Calculated properties

- tetragonal Ag$_2$MnGeS$_4$ (space group #82): r²SCAN+rVV10 maximum spin magnetic moment on a single atom 4.279 μ_B